Compound; Space group; System; Method; Remark; Result; experimental value
TaSi2; P3112; Fe substituting for Ta, 1 in 9; HSE06; -; substitutional energy 3.34 eV; -
1T-NbS2; P-3m1; Si substituting for S, 5.56% Si; MS1; -; N(E) within ~0.4 eV of EF 0.485 states/eV per atom; -
ZnTe; Pmmn; (010) surface, 13.2 Å film; BEEF-vdW; -; CBM depth below vacuum 3.76 eV; ZnTe (F-43m): electron affinity = 3.5 eV (approximate value)
KNa2CrO4; I-42m; (100) surface, 8.6 Å film; r2SCAN+rVV10; -; total magnetic moment per atom 0.12 μB/atom; -
Al₃PAs₂; #44; -; r2SCAN; -; volume per atom 22.0 Å3/atom; -
L12 TiPt₃; -; Fe_Pt, 1 in 24; r2SCAN; -; "N(E) within ~0.4 eV of EF 0.545 states/eV per atom; spin polarisation of the electronic states near the Fermi level -35.70 %; max. atomic spin moment ms 2.718 Bohr magnetons"; -
Bi5SbSe3Te6; -; neutral Se-on-Te antisite (site 4 of 6) in a sheet, 30-atom cell; r2SCAN; -; "calculated max. energy gap near EF 0.930 eV; calculated HOMO-LUMO gap 0.930 eV"; -
NiAs-type titanium(II) sulfide; -; In_Ti, 1 in 18; PET-OMat-S (machine-learned potential); -; substitutional energy 4.35 eV; -
BaCuAsS4; I-4; Se substituting for S, 25% Se; r2SCAN; -; "unit cell dimension a 6.976 Å; unit-cell edge length c 8.060 Å; average distance from the dopant site to its 2 nearest neighbors 2.398 Å; relative change in volume per atom 3.538 %"; -
W₂MoAl₃N₆; #156; v_N[0] (site 4 of 6), 48-atom cell, from the pure elements; PET-OMat-S (machine-learned potential); -; energy of formation 2.58 eV; -
ordered Mg₀.₄Cd₀.₆Te (1 0 0) surface; #119; 4.6 Å film; HSE06; -; CBM depth below vacuum 3.08 eV; -
AgCd₂InSe₄; #121; -; mBEEF; -; "calculated max. energy gap near EF 0.811 eV; calculated HOMO-LUMO gap 0.811 eV"; -
Ba₂HfNbO₆; #225; -; rMS-RPBEl; -; N(E) within ~0.4 eV of EF 0.248 states/eV per atom; -
SrNiCu₂ (112̄0) surface; #166; 8.2 Å film; r2SCAN; -; N(E) within ~0.2 eV of EF 0.502 states/eV per atom; -
ScHfAg₄ (1 0 1) surface; #123; 13.0 Å film; r2SCAN+SOC; -; workfunction 4.36 eV; -
HfTiN; C2/m; -; HSE06; -; calculated band-gap energy 0.00 eV; -
RbScO₂; #122; Zr_Sc, 1 in 8; optB86b-vdW; -; "calculated max. energy gap near EF 3.443 eV; calculated HOMO-LUMO gap 0.000 eV"; -
MoAl₄; #8; Bi_Mo (11-fold site), 1 in 6; r2SCAN; -; "unit cell dimension a 5.330 Å; unit cell dimension b 17.99 Å; unit-cell edge length c 5.256 Å; average distance from the dopant site to its 11 nearest neighbors 3.001 Å; relative change in volume per atom 4.465 %"; -
ordered MgS₀.₅Te₀.₅ (112̄0) surface; #160; 12.8 Å film; HSE06; -; "avg. NN distance rNN 2.502 Å; z_max − z_min of the slab's atomic positions 11.69 Å; shortest nearest-neighbor distance 2.361 Å"; -
IrNiCu2Ag3; Cm; -; HSE06; -; "N(E) within ~0.4 eV of EF 0.416 states/eV per atom; ΔE_mix vs. Cm IrNiCu₅ and Cm IrNiAg₅ 54.41 meV atom⁻¹"; -
Ag₃In₂GaSe₆; #12; -; SG4; -; heat of formation -0.31 eV/atom; -
Ti2Te; I4/mmm; Pb substituting for Ti, 1 in 18; r2SCAN; -; N(E) within ~0.4 eV of EF 0.872 states/eV per atom; -
Co₄Pt (1 1 0) surface; #87; 4.0 Å film; r2SCAN; -; calculated band-gap energy 0.00 eV; -
PtSiS; #29; -; EV93; -; calculated minimum direct energy gap 1.887 eV; -
LaScHfPt₂; #22; -; optB88-vdW; -; volume per atom 23.1 Å3/atom; -
TaMn₄Zn; #216; Zn_Ta[0], 24-atom cell; r2SCAN; doubtful; "N(E) within ~0.4 eV of EF 0.984 states/eV per atom; net spin magnetisation per cell 16.81 Bohr magnetons; max. atomic spin moment ms 1.347 Bohr magnetons"; -
LaIr2SnSb; P4/nmm; (100) surface, 4.4 Å film; HSE06; doubtful: it includes the strain energy of another functional's geometry; E_surf 0.96 J m⁻²; -
Pb₂MgF₆; #69; -; HSE06; -; volume per atom 13.7 Å3/atom; -
Nb₃Ru; #223; vanadium substitutional on niobium, 1 in 24; r2SCAN; -; N(E) within ~0.4 eV of EF 0.710 states/eV per atom; -
Sr₂Pt₂Al₃ (0 0 1) surface; #12; 6.5 Å film; r2SCAN; -; workfunction 3.56 eV; -
Sr₂CaIn₄O₉; #155; -; N12; doubtful: the cell and its end members may not have kept one structure; ΔE_mix vs. R32 Sr₃In₄O₉ and R32 Ca₃In₄O₉ 9.076 meV atom⁻¹; -
EuZn2Ga2; P4/nmm; -; PBEsol; -; volume per atom 18.6 Å3/atom; -